Simulation summary

With PET-MAD-S 1.6 (machine-learned potential), we obtain for Nb₂Pt (I4/mcm) (-1.6% biaxial strain parallel to (001)) a frequency of the lowest Γ-point optical mode (negative values denote imaginary frequencies) of 95.30 cm⁻¹. Calculations on Pb3SeTe2 (P-3m1) with GGA-PBEsol yield a ΔHf of -0.42 eV atom⁻¹. With GGA-PBEsol, we obtain for ZrIn2Ga (I4/mmm) a ρ × λ (directional average) of 17.38 10⁻¹⁶ Ω m², a product of resistivity and electron mean free path in the ab plane of 16.73 10⁻¹⁶ Ω m², a ρλ along the c-axis of 18.84 10⁻¹⁶ Ω m², a VRH Poisson's ratio of 0.228, a polycrystalline P-wave velocity of 4.731 km/s and an aggregate shear-wave velocity VS of 2.809 km/s. With HSE06 hybrid DFT, we obtain for NbIr (Cmmm) a ΔHf of -0.62 eV atom⁻¹. With PET-MAD-S 1.6 (machine-learned potential), we obtain for GeSn₆C (P3m1) (+2.4% biaxial (0001) strain at constant perpendicular cell length) a frequency of the lowest Γ-point optical mode (negative values denote imaginary frequencies) of 28.52 cm⁻¹. With GGA-PBEsol, we obtain for ScRhNiZn (F4̄3m) a ⟨vF⟩ of 3.425 10⁵ m/s, a G_Hill of 36.93 GPa, a VRH Young's modulus of 102.7 GPa, an elastic modulus C11 of 171.1 GPa, an elastic modulus C12 of 148.8 GPa and an elastic modulus C44 of 77.42 GPa. With r2SCAN meta-GGA, we obtain for magnesium metaphosphate (MgP₂O₆) (P3̄1m) (in the unit cell of MgAs₂O₆) a frequency of the lowest Γ-point optical mode (negative values denote imaginary frequencies) of 192.5 cm⁻¹. Calculations on SrCuAs (P6₃/mmc) with GGA-PBEsol yield a volume of 21.6 Å³/atom. With HSE06 hybrid DFT, we obtain for In4Se5S (Pm) a ⟨dNN⟩ (In site, 6-fold coordination) of 2.804 Å. Calculations on Pb₆CdSTe₆ (R3m) (-1.5% biaxial strain parallel to (0001)) with GGA-PBEsol (remark: without LO-TO splitting) yield a top zone-centre optical mode of 191 cm⁻¹. With GGA-PBEsol, we obtain for V₃W₅ (Im3̄m) a volume of 14.6 Å³/atom. With HSE12, we obtain for InAl₃AsBi₃ (R3m) (in the unit cell of InAl₃AsSb₃) a theoretical bandgap of 0.00 eV.